Simulation summary

According to SevenNet-l3i5 (machine-learned potential), BaTiTe3 (space group P3m1) has a formation energy of -0.9 eV/atom.